{"formula": "ScSbSeTe2", "sg": "R3m", "case": "2D sheet, 1 layer", "xc": "PET-OMat-S (machine-learned potential)", "remark": "doubtful: it includes the strain energy of another functional's geometry", "formation energy [eV/atom]": -0.73}